| Formula | Symmetry | measured | Theory | Calculated energy gap [eV] |
|---|---|---|---|---|
| Na2AuBi | Cmcm | - | DFT-HSE06 | 0.66 |
| magnesium tungstate | Pbcn, no. 60 | MgWO4 (wolframite, P2/c): band gap = 4.06 eV (direct, optical absorption) | DFT-HSE06 | 4.19 |